DFT results

[r2SCAN on HSE06 geometries] θ-Al₂O₃, N at the O position, charge +2, spin 1/2, on the O site with 3 Al at a mean 1.83 Å, about C1 symmetry, nucleus: Al with 4 O at 1.72 to 1.85 Å, 2.7 Å from the atom with the most spin (remark: the isotropic part lacks core polarization): ²⁷Al Fermi contact coupling A_iso = -4.60 MHz, ²⁷Al anisotropic hyperfine constant b (A∥ = a + 2b) = 0.96 MHz
[hybrid DFT (HSE06)] wurtzite ZnO in P6₃mc, pair made of a vacancy on the Zn sublattice and Al at the Zn position, charge 0, spin 1/2, about C1 symmetry, nucleus: Al with 4 O at 1.73 to 1.80 Å, part of the defect, 5.26 Å from the atom with the most spin (remark: the isotropic part lacks core polarization): ²⁷Al Fermi contact coupling A_iso = -0.17 MHz, ²⁷Al anisotropic hyperfine constant b (A∥ = a + 2b) = 0.14 MHz
[r2SCAN on HSE06 geometries] wurtzite AlN in P6₃mc, pair made of a vacancy on the N sublattice and O at the N position, charge +1, spin 1/2, about Cs symmetry, nucleus: Al with 3 N at 1.88 to 1.92 Å, 2.92 Å from the atom with the most spin (remark: the isotropic part lacks core polarization): ²⁷Al Fermi contact coupling A_iso = 31.6 MHz, ²⁷Al anisotropic hyperfine constant b (A∥ = a + 2b) = 8.98 MHz
[DD-PBE0 on HSE06 geometries] quartz (SiO₂) in P3₂21, pair made of the H interstitial and Al at the Si position, charge -1, spin 1/2, about C1 symmetry, nucleus: Al with 4 O at 1.72 to 1.73 Å, part of the defect, 2.44 Å from the atom with the most spin (remark: this charge is never the stable one; the isotropic part lacks core polarization): ²⁷Al Fermi contact coupling A_iso = -6.83 MHz, ²⁷Al anisotropic hyperfine constant b (A∥ = a + 2b) = 0.88 MHz